## Sr2PdIn2 (space group C2/m)
PET-MAD-S 1.6 (machine-learned potential) results
formation energy per atom: -0.63 eV atom⁻¹